{"formula": "monoclinic potassium hexachloroniobate(V)", "sg": "P21, No. 4", "xc": "r2SCAN+rVV10", "computed band gap [eV]": 2.46}
{"formula": "monoclinic LuYTa2O8", "sg": "C2, No. 5", "xc": "HSE06", "computed band gap [eV]": 5.71}
{"formula": "trigonal Li2Pd3O7", "sg": "P3, No. 143", "xc": "r2SCAN", "computed band gap [eV]": 1.57}
{"formula": "AuAt2Cl", "sg": "Cm", "xc": "HSE06", "computed band gap [eV]": 1.28}